Simulation summary

## Bi16Ge16TcTe47 [P1, triclinic]
r2SCAN+rVV10 results
volumetric mass density: 6.55 g/cc
decomposition energy ΔEd (compound minus competing phases): 50 meV/atom
E_coh per atom: 3.02 eV atom⁻¹

## LiCa4B3N6 [Im-3m]
DFT (r2SCAN) results
Eb (hydrogenic donor): 42.7 meV
effective Bohr radius of a hydrogenic donor: 12.4 Å
effective static dielectric constant seen by a point charge: 13.5